DFT results

| compound | symmetry | system | theory | result |
|---|---|---|---|---|
| Mo<sub>6</sub>S<sub>8</sub>Sr | R-3, no. 148 | bromine-for-sulfur substitution (3-fold site), site fraction 1/16 | HISS | density of states within about 0.4 eV of the Fermi level 0.308 states/eV per atom |
| MoN<sub>2</sub>Zn (11-20) surface | P6<sub>3</sub>mc, no. 186 | 4.3 Å thin film | r²SCAN+SOC | surface energy 1.96 J/m2 |